Compound, Space group, Case, Functional, Remark, Result
CaZn, Cmcm, "neutral He interstitial, 24-atom cell", r²SCAN, -, electronic density of states near the Fermi level (within about 0.4 eV) 0.696 states/eV per atom
tetragonal PtMo2Ti, "P4_2/mmc, #131", "neutral molybdenum vacancy defect, supercell size: 32 atoms", mBEEF, -, electronic density of states near the Fermi level (within about 0.4 eV) 1.034 states/eV per atom
trigonal W3V8Hf, "P3m1, #156", -, PBEsol, -, electronic density of states near the Fermi level (within about 0.4 eV) 0.723 states/eV per atom
orthorhombic Co5Ge, "Cmmm, #65", "neutral cobalt vacancy defect (site 1 of 3), supercell size: 36 atoms", HSE06, -, electronic density of states near the Fermi level (within about 0.4 eV) 0.334 states/eV per atom; degree of spin polarisation around EF -28.28 %; total magnetization of the cell 49.81 Bohr magnetons; largest local magnetic moment (spin contribution) 1.907 Bohr magnetons
hexagonal Co6CaAs4, "P-6m2, #187", "palladium-for-cobalt substitution (11-fold site), 1 out of 18", mBEEF, -, electronic density of states near the Fermi level (within about 0.4 eV) 0.654 states/eV per atom
tetragonal Pd4Sr2PSb3, "P-4m2, #115", "bismuth-for-antimony substitution (4-fold site), 1 out of 12", PBEsol, -, electronic density of states near the Fermi level (within about 0.4 eV) 0.474 states/eV per atom
trigonal Pd2LaSrAs2, "P-3m1, #164", -, r²SCAN, doubtful, electronic density of states near the Fermi level (within about 0.4 eV) 0.302 states/eV per atom
tetragonal Rh2MoZr3, "P4/mmm, #123", -, r²SCAN-L, -, electronic density of states near the Fermi level (within about 0.4 eV) 0.699 states/eV per atom
tetragonal AgPt9Y2, "P4/mmm, #123", "neutral platinum vacancy defect (site 4 of 4), supercell size: 24 atoms", BEEF-vdW, -, electronic density of states near the Fermi level (within about 0.4 eV) 0.768 states/eV per atom
monoclinic Sn5Ge7, "P2, #3", "neutral germanium vacancy defect (site 4 of 4), supercell size: 24 atoms", vdW-DF-C09, -, electronic density of states near the Fermi level (within about 0.4 eV) 0.262 states/eV per atom
tetragonal Zn2RhTi3, "P4mm, #99", "mercury-for-zinc substitution (next to 1 Rh, 9 Ti and 4 Zn), 1 out of 8", optB86b-vdW, -, electronic density of states near the Fermi level (within about 0.4 eV) 0.840 states/eV per atom
rhombohedral Ti5C4O, "R-3m, #166", "neutral carbon vacancy defect (site 2 of 2), supercell size: 40 atoms", r²SCAN+rVV10, -, electronic density of states near the Fermi level (within about 0.4 eV) 0.320 states/eV per atom
cubic AlCoRuTa, "F-43m, #216", "silicon-for-aluminum substitution, 1 out of 8", r²SCAN, -, electronic density of states near the Fermi level (within about 0.4 eV) 0.349 states/eV per atom; degree of spin polarisation around EF 97.26 %; total magnetization of the cell 9 Bohr magnetons; largest local magnetic moment (spin contribution) 1.233 Bohr magnetons
tetragonal NbSc2Si2, "P4/mbm, #127", "zirconium-for-scandium substitution, 1 out of 12", r²SCAN, -, electronic density of states near the Fermi level (within about 0.4 eV) 0.731 states/eV per atom
tetragonal YSi3, "I4/mmm, #139", -, vdW-DF2, -, electronic density of states near the Fermi level (within about 0.4 eV) 0.400 states/eV per atom
orthorhombic Fe2RbTe3, "C222_1, #20", "cobalt-for-iron substitution, 1 out of 8", r²SCAN, "doubtful: the cells may differ in a second way, such as a distortion that only some of them made, so their differences needn't come from the stated change", electronic density of states near the Fermi level (within about 0.4 eV) 0.423 states/eV per atom
monoclinic Al8CoTi3, "P2/m, #10", "neutral cobalt antisite on the titanium site (next to 10 Al and 2 Co), supercell size: 24 atoms", LDA, -, electronic density of states near the Fermi level (within about 0.4 eV) 0.545 states/eV per atom
tetragonal CuAgPS4, "I-4, #82", "neutral sulfur antisite on the silver site, supercell size: 35 atoms", OFR2, -, electronic density of states near the Fermi level (within about 0.4 eV) 0.526 states/eV per atom
tetragonal Ni7Pt2Fe3, "P4/mmm, #123", -, PBEsol, -, electronic density of states near the Fermi level (within about 0.4 eV) 0.915 states/eV per atom; degree of spin polarisation around EF -54.95 %; largest local magnetic moment (spin contribution) 3.010 Bohr magnetons
hexagonal Ti3Zr3Ge2Si, "P-62m, #189", -, LDA, -, electronic density of states near the Fermi level (within about 0.4 eV) 0.773 states/eV per atom
gamma-CuTi, -, "lithium-for-copper substitution, 1 out of 16", BEEF-vdW, -, electronic density of states near the Fermi level (within about 0.4 eV) 0.612 states/eV per atom
Zr5Ti3N8, P2/m, "neutral Zr-on-Ti antisite (site 2 of 3), 32-atom cell", LDA, -, electronic density of states near the Fermi level (within about 0.4 eV) 0.366 states/eV per atom
TaNbC2, P4/nmm, "Mo substituting for Nb, 1 in 8", PBEsol, -, electronic density of states near the Fermi level (within about 0.4 eV) 0.344 states/eV per atom
monoclinic AlV5, "C2/m, #12", "niobium-for-vanadium substitution (site 1 of 3), 1 out of 20", HSE06, -, electronic density of states near the Fermi level (within about 0.4 eV) 0.610 states/eV per atom